DFT results

Crystal; Symmetry; Case; Theory; V/N [Å³/atom]
K2AuH; R-3m; -; WC; 27.9
ordered Sc0.5In0.5N; R3m; +0.75% axial strain in the [0001] direction; vdW-DF-cx; 15.2